Calculated properties

- sapphire (aluminium oxide), Zr-Zr pair (Zr_Al–Zr_Al), charge +1, spin 1/2, about D3 symmetry, nucleus: O with 4 Al at 1.84 to 1.97 Å, 4.32 Å from the atom with the most spin, mean of 6 alike: HSE06 hybrid DFT smallest-magnitude principal value of the ¹⁷O hyperfine tensor -0.74 MHz, intermediate-magnitude principal value of the ¹⁷O hyperfine tensor -0.77 MHz, largest-magnitude principal value of the ¹⁷O hyperfine tensor -1.26 MHz, core-polarisation term of the isotropic ¹⁷O HFCC 0.06 MHz
- HfO₂ (hafnium dioxide) [Pca2₁], Hf-site Zr, charge -1, spin 1/2, about C1 symmetry, nucleus: O with 2 Hf at 2.02 to 2.07 Å and 1 Zr at 2.16 Å, 2.16 Å from the atom with the most spin: HSE06 hybrid DFT (remark: the electron may be partly the host's own) smallest-magnitude principal value of the ¹⁷O hyperfine tensor 0.46 MHz, intermediate-magnitude principal value of the ¹⁷O hyperfine tensor 5.37 MHz, largest-magnitude principal value of the ¹⁷O hyperfine tensor 6.58 MHz, core-polarisation term of the isotropic ¹⁷O HFCC -0.27 MHz